RhPt2ZnO6 in Cmmm was studied in DFT-HSE06, where its near-Fermi-level density of states (DOS, window half-width ≈ 0.4 eV) equals 0.096 states/eV per atom and its spin polarisation near the Fermi level equals -61.44 %.
Within DFT-PBEsol, Pt_Se^{×} in Ti3PtSe6 in R-3 (simulation box of 30 atoms) (remark: doubtful: the average over energy may be far from the value at the Fermi level itself, and can even change the other way) is found to have a near-Fermi-level density of states (DOS, window half-width ≈ 0.4 eV) of 0.521 states/eV per atom.
Within TM, Hf_Sc (next to 12 Al, 3 La and 1 Sc) in LaSc3Al8 in Cm (site fraction 1/9) is found to have a near-Fermi-level density of states (DOS, window half-width ≈ 0.4 eV) of 0.554 states/eV per atom.
Within DFT-PBEsol, Ta_Nb in Nb2Cr3Si in P6_3/mmc (8.33% Ta doping) is found to have a near-Fermi-level density of states (DOS, window half-width ≈ 0.4 eV) of 0.605 states/eV per atom.
Ta_Hf in HfGe2 in P3_212 (site fraction 1/9) was studied in DFT-HSE06, where its near-Fermi-level density of states (DOS, window half-width ≈ 0.4 eV) equals 0.276 states/eV per atom.
Within DFT-PBEsol, Cd3Y4Ag in P4/mmm is found to have a near-Fermi-level density of states (DOS, window half-width ≈ 0.4 eV) of 0.947 states/eV per atom.
Within MS0, RuCo2Cu in P4/mmm is found to have a near-Fermi-level density of states (DOS, window half-width ≈ 0.4 eV) of 0.589 states/eV per atom, a spin polarisation near the Fermi level of -4.14 % and a highest spin moment of any atom of 2.076 μ_B.
Hf_Ti in TiNi4Cu in F-43m (site fraction 1/4) was studied in vdW-DF3-opt1, where its near-Fermi-level density of states (DOS, window half-width ≈ 0.4 eV) equals 0.721 states/eV per atom.
H_i^{×} in SrIrSi in P4/nmm (simulation box of 24 atoms) was studied in DFT-PBEsol, where its near-Fermi-level density of states (DOS, window half-width ≈ 0.4 eV) equals 0.447 states/eV per atom.
Pt substituting for Ni in CoNiCu5 in I4mm (1 in 5) was studied in DFT-r2SCAN, where its near-Fermi-level density of states (DOS, window half-width ≈ 0.4 eV) equals 0.515 states/eV per atom, its spin polarisation near the Fermi level equals -42.50 %, its net spin magnetization integrated over the cell equals 11.76 μ_B and its highest spin moment of any atom equals 2.021 μ_B.
Ti9Fe2Au16 in Imm2 (dopant pair: middle) was studied in DFT-PBEsol, where its near-Fermi-level density of states (DOS, window half-width ≈ 0.4 eV) equals 0.476 states/eV per atom and its E_int of the pair (< 0 for attraction) equals 0.329 eV.
Ge_Ga (5-fold site) in LaIrPtGa2 in Cmme (site fraction 1/12) was studied in DFT-PBEsol, where its near-Fermi-level density of states (DOS, window half-width ≈ 0.4 eV) equals 0.534 states/eV per atom.
Within AM05, He_i^{×} in LaSnBi2 in P4/mmm (simulation box of 32 atoms) is found to have a near-Fermi-level density of states (DOS, window half-width ≈ 0.4 eV) of 0.606 states/eV per atom.
W_Nb (site 1 of 4) in Ta2Nb7 in C2/m (site fraction 1/28) was studied in SOGGA11, where its near-Fermi-level density of states (DOS, window half-width ≈ 0.4 eV) equals 1.376 states/eV per atom.
Al_Co (site 6 of 7) in Co7Pd2Ni5 in P3m1 (4.76% Al doping) was studied in DFT-r2SCAN, where its near-Fermi-level density of states (DOS, window half-width ≈ 0.4 eV) equals 1.016 states/eV per atom, its spin polarisation near the Fermi level equals -69.90 %, its net spin magnetization integrated over the cell equals 46.81 μ_B and its highest spin moment of any atom equals 1.862 μ_B.
Hf3TiS2Se4Te2 in Cm was studied in rev-vdW-DF2, where its near-Fermi-level density of states (DOS, window half-width ≈ 0.4 eV) equals 0.273 states/eV per atom and its ΔH_mix relative to Hf2SSe2Te (Pm) and Ti2SSe2Te (Pm) equals 15.56 meV/atom.
A neutral In-on-Zr antisite (14-fold site) in Zr6MnIn2 in P-62m (27-atom cell) was studied in r²SCAN+rVV10, where its near-Fermi-level density of states (DOS, window half-width ≈ 0.4 eV) equals 0.979 states/eV per atom.
Within DFT-r2SCAN, V_Ta^{×} in Ta4CoAl in P4/mcc (simulation box of 24 atoms) is found to have a near-Fermi-level density of states (DOS, window half-width ≈ 0.4 eV) of 0.805 states/eV per atom.
Ti4IrAu in P4/mmm was studied in DFT (LDA), where its near-Fermi-level density of states (DOS, window half-width ≈ 0.4 eV) equals 0.630 states/eV per atom.
Within DFT-HSE06, Ba_Rb in Rb2NaHgF6 in I4/m (site fraction 1/6) is found to have a near-Fermi-level density of states (DOS, window half-width ≈ 0.4 eV) of 0.293 states/eV per atom.
W2Ni3IrCo2 in Pm was studied in AM05, where its near-Fermi-level density of states (DOS, window half-width ≈ 0.4 eV) equals 0.822 states/eV per atom.
Ta_Rh^{×} in TaV5Rh2 in P-4m2 (simulation box of 32 atoms) was studied in BEEF-vdW, where its near-Fermi-level density of states (DOS, window half-width ≈ 0.4 eV) equals 0.983 states/eV per atom.
La2Co4SiGeN2 in Amm2 was studied in DFT (LDA), where its near-Fermi-level density of states (DOS, window half-width ≈ 0.4 eV) equals 0.895 states/eV per atom, its spin polarisation near the Fermi level equals -1.87 % and its highest spin moment of any atom equals 0.435 μ_B.
V_Si^{×} (site 3 of 11) in Ge4Si11C in Pm (simulation box of 32 atoms) was studied in DFT-HSE06, where its near-Fermi-level density of states (DOS, window half-width ≈ 0.4 eV) equals 0.057 states/eV per atom.